r2SCAN+U gives NiPbTl2O6 (#5) a thallium 6s density of states at the Fermi energy per eV per thallium atom of 0.001, a thallium 6p density of states at the Fermi energy per eV per thallium atom of 0.001, a lead 6s density of states at the Fermi energy per eV per lead atom of 0.004, a lead 6p density of states at the Fermi energy per eV per lead atom of 0.002, a nickel 3d density of states at the Fermi energy per eV per nickel atom of 0.086 and an oxygen 2p density of states at the Fermi energy per eV per oxygen atom of 0.042.
r²SCAN gives Be8PtV3 (#156) a vanadium 3d density of states at the Fermi energy per eV per vanadium atom of 0.89 and a platinum 5d density of states at the Fermi energy per eV per platinum atom of 0.27.